Compound  System  Method  Remark  Result
clean (110) surface of tungsten  reaction Hf(NMe2)4 → C8H23HfN4* + H* (by C-H scission; Hf(NMe2)4 = tetrakis(dimethylamido)hafnium) at a full inhibitor layer of benzoic acid (bound by PhCOOH → C7H5O2* + ½ H2; 2.0 per nm²), less one molecule per cell,, surface cell area 1.48 nm², p = 10 Pa  transition-state theory on rev-vdW-DF2//r2SCAN+rVV10  not checked against measurements; assumes that the H is carried off; with estimated vibrations  log10(net TOF / s⁻¹) at 150 °C, without competing reactions 4.1; log10(net TOF / s⁻¹) at 250 °C, without competing reactions 4.1; log10(net TOF / s⁻¹) at 350 °C, without competing reactions 4.0
clean TiN(100)  tricarbonyl(trimethylenemethane)ruthenium adsorbed on a full inhibitor layer of 1,2-ethanedithiol (bound by ethanedithiol → C2H5S2* + ½ H2; 3.4 per nm²), less one molecule per cell,, 1.78 nm² surface unit cell  transition-state theory on rev-vdW-DF2//r2SCAN+rVV10  not checked against measurements; the reference layer relaxed to a lower form; with estimated vibrations  kB T² d ln k_des/dT for molecular desorption at 250 °C 0.73 eV; base-10 logarithm of the rate constant for desorption of the intact molecule in s⁻¹ at 150 °C 10.6; base-10 logarithm of the rate constant for desorption of the intact molecule in s⁻¹ at 250 °C 12.3
bare Ru(0001)  tricarbonyl(trimethylenemethane)ruthenium adsorbed on a full inhibitor layer of phenol (bound by phenol → C6H5O* + ½ H2; 2.5 per nm²), less one molecule per cell,, 1.57 nm² cell  r2SCAN+rVV10  -  d_min(C_molecule–Ru_surface) 1.95 angstrom; z(Ru, precursor) − z(top heavy atom, undisturbed layer) 0.1 angstrom; Bader charge of the adsorbate -1.42 e
clean (111) surface of copper  reaction Ru(tmm)(CO)3 → Ru(tmm)(CO)2* + CO* (Ru(tmm)(CO)3 = tricarbonyl(trimethylenemethane)ruthenium) at a full inhibitor layer of 1-hexene (bound by BuCHCH2 → C6H11* + ½ H2; 2.7 per nm²), surface cell area 1.48 nm², p = 10 Pa  transition-state theory on optB88-vdW//r2SCAN+rVV10  not checked against measurements; from a constrained structure, not a true saddle; the inhibitors move aside, over an unknown barrier; the top may be a constrained point on the way into the layer; with estimated vibrations  Arrhenius activation energy of the reaction from the adsorbed state at 250 °C 1.16 eV; log10 of the first-order rate constant for reaction of the adsorbed species, in s⁻¹, at 250 °C 0.9; log10 of the back-reaction rate constant in s⁻¹ at 250 °C 7.0; log10(r_fwd / s⁻¹) per site at 250 °C, reverse reaction neglected -4.8
pristine cubic TaN(100), distorted  MoCl5 adsorbed on a full inhibitor layer of (dimethylamino)trimethylsilane (bound by SiMe3(NMe2) → SiC5H14N* + ½ H2; 1.9 per nm²), less one molecule per cell,, surface cell area 1.54 nm², p = 10 Pa  transition-state theory on optB88-vdW//r2SCAN+rVV10  not checked against measurements; its electronic state is in doubt; the ideal slab's distortion is peculiar to this cell; with estimated vibrations  log10 of the fractional coverage of physisorbed or chemisorbed intact molecules in equilibrium with the gas at 400 °C, not counting reactions 0.0
amorphous HfO2 with 6.7 OH per nm²  reaction [C2H5O]* + Hf(NEtMe)4 → NEtMe* + [C2H5O]Hf(NEtMe)3 (Hf(NEtMe)4 = tetrakis(ethylmethylamido)hafnium) at a full inhibitor layer of ethanol (bound by EtOH + OH* → C2H5O* + H2O; 5.9 per nm²), 1.19 nm² cell, gas at 10 Pa  transition-state theory on rev-vdW-DF2//r2SCAN+rVV10  not checked against measurements; crowded by its periodic images; from a constrained structure, not a true saddle; one patch of a glass that a learned potential made; with estimated vibrations  log10(net TOF / s⁻¹) at 150 °C, without competing reactions -34.5; log10(net TOF / s⁻¹) at 250 °C, without competing reactions -29.3; log10(net TOF / s⁻¹) at 350 °C, without competing reactions -25.7
hydroxylated monoclinic ZrO2(-111), with 4.5 bridging OH per nm², carrying the product of O-H* + Ru(EtCp)(dmpd) → O-Ru(EtCp)* + Hdmpd  reaction Ru(EtCp)* + H2 → RuH(EtCp)* + H* (with that H on an atom that held the fragment), surface cell area 1.33 nm², p = 10 Pa  transition-state theory on ωB97M-V//r2SCAN+rVV10  not checked against measurements; a barrierless path may exist; the reference surface relaxed to a lower form; the surface rearranged as it relaxed; with estimated vibrations  log10 of the back-reaction rate constant in s⁻¹ at 250 °C 0.4
amorphous SiO2 with 4.1 OH per nm²  reaction O-H* + RuCpEt(CO)2 → O-Ru(C5H5)(CO)2* + C2H6 (RuCpEt(CO)2 = dicarbonyl(cyclopentadienyl)(ethyl)ruthenium) at a full inhibitor layer of bis(dimethylamino)dimethylsilane (bound by SiMe2(NMe2)2 + H* → SiC4H12N* + C2H7N; 2.1 per nm²), 1.45 nm² cell, gas at 10 Pa  transition-state theory on r2SCAN+rVV10  not checked against measurements; a structure isn't fully relaxed; from a constrained structure, not a true saddle; one patch of a glass that a learned potential made; the slab has a lower form; with estimated vibrations  lg(A/s⁻¹) for the forward reaction of the adsorbed reactant, T = 250 °C 12.8; log10 of the first-order rate constant for reaction of the adsorbed species, in s⁻¹, at 250 °C -20.4
OH-covered wurtzite CoO(0001) (5.7 bridging OH/nm²) as a model for the native oxide on Co  bis(ethylcyclopentadienyl)ruthenium adsorbed on a full inhibitor layer of butylphosphonic acid (bound by BuPO3H2 → PC4H10O3* + H*; 2.8 per nm²), less one molecule per cell,, 1.40 nm² surface unit cell  r2SCAN+rVV10  -  d_min(H_molecule–Co_surface) 2.76 angstrom; z(Ru, precursor) − z(top heavy atom, undisturbed layer) -1.7 angstrom; Bader charge of the adsorbate 0.01 e
amorphous WO₃ with 4.1 × 10¹⁴ OH/cm² (model of W native oxide)  reaction C2H5O* + H2 → EtOH + H* at a full inhibitor layer of ethanol (bound by EtOH + OH* → C2H5O* + H2O; 3.4 per nm²), 1.46 nm² surface unit cell  r2SCAN+rVV10  this method missed its lab check on layers' densities and losses; one patch of a glass that a learned potential made  activation barrier relative to the adsorbed state 1.97 eV; apparent barrier (transition state vs. separated reactants) 1.88 eV; reaction energy before product desorption, relative to the separated reactants 1.02 eV; reaction energy from the separated reactants to the separated products 1.18 eV; desorption energy of the gaseous by-product 0.16 eV
amorphous Si3N4 with 4.3 NH2 and 4.3 NH per nm²  reaction [C4H10O3Si]H* + MoCl5 → [C4H10O3Si]MoCl4* + HCl at a full inhibitor layer of butyltrihydroxysilane (bound by Si(nBu)(OH)3 + NH2* → SiC4H11O3* + NH3; 3.4 per nm²), 1.16 nm² cell  optB88-vdW//r2SCAN+rVV10  not checked against measurements; its edge-sharing tetrahedra may be unusually reactive; one patch of a glass that a learned potential made; the slab has a lower form  reaction energy before product desorption, relative to the separated reactants -0.15 eV; reaction energy from the separated reactants to the separated products -0.01 eV
clean CoSi₂(111) terminated by a Si-Co-Si trilayer  MoCl5 adsorbed on a full inhibitor layer of (dimethylamino)trimethylsilane (bound by SiMe3(NMe2) → SiC5H14N* + H*; 2.7 per nm²), less one molecule per cell,, 1.10 nm² surface unit cell  r2SCAN+rVV10  the adsorbed precursor is ionized, so this holds only at about one per cell  d_min(Cl_molecule–Si_surface) 3.49 angstrom; z(Mo, precursor) − z(top heavy atom, undisturbed layer) -0.5 angstrom; Bader charge of the adsorbate -0.68 e
clean (0001) surface of cobalt  dimethylbis(methylcyclopentadienyl)hafnium adsorbed, 1.47 nm² surface unit cell  transition-state theory on optB88-vdW//r2SCAN+rVV10  not checked against measurements  kB T² d ln k_des/dT for molecular desorption at 250 °C 1.06 eV; base-10 logarithm of the rate constant for desorption of the intact molecule in s⁻¹ at 150 °C 7.2; base-10 logarithm of the rate constant for desorption of the intact molecule in s⁻¹ at 250 °C 9.6; base-10 logarithm of the rate constant for desorption of the intact molecule in s⁻¹ at 350 °C 11.3; base-10 logarithm of the rate constant for desorption of the intact molecule in s⁻¹ at 450 °C 12.4
product state of O-H* + RuCp2 → O-Ru(C₅H₅)* + CpH on amorphous TiO₂ with 4.1 OH per nm²  reaction Ru(C5H5)* + H2 → RuH* + CpH, 1.46 nm² surface unit cell  rev-vdW-DF2//r2SCAN+rVV10  not checked against measurements; a structure isn't fully relaxed; one patch of a glass that a learned potential made; the reference surface relaxed to a lower form  reaction energy from the separated reactants to the separated products 2.91 eV
amorphous Al2O3 with 7.2 OH per nm², carrying the product of Ru(chd)(CO)3 → Ru(chd)(CO)2* + CO  reaction Ru(chd)(CO)2* + H2 → RuH(CO)2(chd·H)* (and then RuC8H10O2 leaves to the gas), 1.11 nm² cell  optB88-vdW//r2SCAN+rVV10  not checked against measurements; one patch of a glass that a learned potential made; the path runs on past a lower product; the slab has a lower form  reaction energy before product desorption, relative to the separated reactants 0.57 eV; reaction energy from the separated reactants to the separated products 1.68 eV; desorption energy of the gaseous by-product 1.12 eV
bare Mo(110)  triisobutylaluminium adsorbed on a full inhibitor layer of butanethiol (bound by BuSH → C4H9S* + ½ H2; 5.9 per nm²), 1.54 nm² cell  transition-state theory on r2SCAN+rVV10  not checked against measurements; with estimated vibrations  base-10 logarithm of the rate constant for desorption of the intact molecule in s⁻¹ at 150 °C 12.5
(NH₂ + H)/Si(100)-(2×1) (1 NH₂ and 1 H per dimer, all NH₂ on the same side of the row)  reaction N-H* + MoO2Cl2 → N-MoOCl2(OH)*, 1.18 nm² surface unit cell  HSE06-D3(BJ)//r2SCAN+rVV10  not checked against measurements; other bonds change too  reaction energy before product desorption, relative to the separated reactants -2.41 eV
Ru(0001) surface covered by disordered RuO₂ with 3.8 OH/nm² (Ru native-oxide model)  reaction Hf(NMe2)4 → C8H23HfN4* + H* (by C-H scission; Hf(NMe2)4 = tetrakis(dimethylamido)hafnium) at a full inhibitor layer of butanethiol (bound by BuSH + OH* → C4H9S* + H2O; 3.8 per nm²), surface cell area 1.57 nm², p = 10 Pa  transition-state theory on rev-vdW-DF2//r2SCAN+rVV10  not checked against measurements; an unconfirmed saddle; its electronic state is in doubt; one patch of a glass that a learned potential made; with estimated vibrations  log10 of the first-order rate constant for reaction of the adsorbed species, in s⁻¹, at 250 °C -2.4
clean (111) surface of rhodium  MoO2Cl2 adsorbed on a full inhibitor layer of butanethiol (bound by BuSH → C4H9S* + ½ H2; 7.0 per nm²), 0.99 nm² surface unit cell  r2SCAN+rVV10  not checked against measurements; r2SCAN+rVV10's magnetism here may be an artefact  molecular E_ads, negative for exothermic adsorption -0.54 eV